{"compound": "O-covered Ir(111) (0.25 ML, fcc sites, 2×2)", "system": "surface Ir atom (bonded to 9 Ir, and to C of the adsorbate; 1.2 Å below the adsorbate-free surface's top heavy atom) beside intact adsorbed hexafluoroacetylacetone (enol), coverage 0.98 × 10¹⁴ cm⁻²", "method": "RPBE ΔSCF on r2SCAN+rVV10 geometries", "remark": "its lab check passed, but had no case like this; a bond of the surface opens", "binding energy of the Ir 4f7/2 photoemission line (zero at the Fermi level, calibrated using one measured line) [eV]": 60.68, "iridium 4f7/2 core-electron binding energy shift (ΔCEBE) from the same level in the substrate [eV]": -0.12}